* gaseous Sn(OH)(iPr-amd), name: (N,N'-diisopropylacetamidinato)(hydroxo)tin: PBE0-D3(BJ)//ωB97X-D3(BJ) (remark: not checked against measurements; the ion is at best metastable; a dipole-bound anion wouldn't show in this basis) adiabatic electron affinity 0.00 eV
* 6-atom Co nanocluster on the clean surface of hexagonal La<sub>2</sub>O<sub>3</sub>, (0001) orientation, unreacted with the surface: HSE06+D3(BJ)//r2SCAN+rVV10 (remark: the same calculation in r2SCAN+rVV10 missed its lab check) energy of the heaped or upright form less the flat-lying form 0.63 eV
* pristine MgO(100), surface Mg atom (bonded to 5 O, and to O of the adsorbate; 0.1 Å above the adsorbate-free surface's top heavy atom) beside intact adsorbed hexafluoroacetylacetone (enol), coverage = 0.71/nm2: r2SCAN ΔSCF on r2SCAN+rVV10 geometries (remark: its lab check passed, but had no case like this; at best metastable, as a reacted form is lower; a bond of the surface opens) core-level Mg 2p3/2 binding-energy shift (relative to the substrate's own line) 0.62 eV, initial-state part of the Mg 2p3/2 shift (relative to the substrate's own line) 0.41 eV, final-state (screening) part of the Mg 2p3/2 shift (relative to the substrate's own line) 0.21 eV
* alpha-quartz SiO2 (space group P3221), C on O's site next to interstitial K, net spin 1 μB at charge 0 and 0 μB at charge -1: DFT-r2SCAN (remark: such barriers missed their lab check, and real ones can be far lower) classical capture barrier from the configuration-coordinate curves (electron capture at charge 0) 0.91 eV, Marcus capture barrier (electron capture at charge 0) 0.95 eV, Marcus capture barrier (hole capture at charge -1) 1.08 eV
* gas-phase ligand exchange Ni(acac)2 + SiH(CH3)3 → NiH(acac) + Si(CH3)3(OC(CH3)(CHC(CH3)(O))), acac: acetylacetonate: r2SCAN-D4//ωB97X-D3(BJ) (remark: not checked against measurements; the saddle lies below the separated products; a ground state's spin is unsure) activation enthalpy at 298 K (from separated reactants, triplet path) 69.6 kJ/mol
* a single W adatom on Ru(0001) with Au in a quarter of its top layer: transition-state theory on RPBE with r2SCAN+rVV10's prefactor (remark: not checked against measurements; the added element's arrangement is assumed) rate per path of hopping in the easiest direction (25 °C) 1.2e-22 s⁻¹, rate per path of hopping in the easiest direction (100 °C) 9.4e-16 s⁻¹, rate per path of hopping in the easiest direction (250 °C) 6.7e-08 s⁻¹, rate per path of hopping in the easiest direction (400 °C) 0.0015 s⁻¹
* Ru1 Si1 (space group Pm-3m), free-standing (111) slab, 1.77 nm thick,, conduction along [10-1] at 300 K, 21 layers of atoms, each face ending in silicon: DFT-r2SCAN (remark: not checked against measurements) ballistic conductance per width 10.9 G₀/nm, ballistic conductance per cross-sectional area 0.477 ×10¹⁵ S/m², ratio to the bulk's ballistic conductance per area 1.11, ratio to the bulk's conductivity (at the same constant relaxation time) 0.860
* amorphous In-Ga-Zn-O (In:Ga:Zn = 1:2:1), O atom (bonded to 2 Ga and 1 Zn; to 2 Ga and 2 Zn without the defect; 3.15 Å from the defect) at an O vacancy (charge +2; the missing O was bonded to 2 Ga and 1 Zn; nearest metals Ga at 2.5 Å, Zn at 2.7 Å, Ga at 2.7 Å, Ga at 2.9 Å and Ga at 3.1 Å): DFT-r2SCAN (remark: not checked against measurements; a learned potential made the glass; without the cell's charged background, about 0.2 eV higher per unit of positive charge; with the core hole its sign may differ) initial-state O 1s binding-energy shift (relative to its element's mean in the defect-free film) 0.16 eV, initial-state O 1s binding-energy shift (relative to the same atom without the defect) 0.00 eV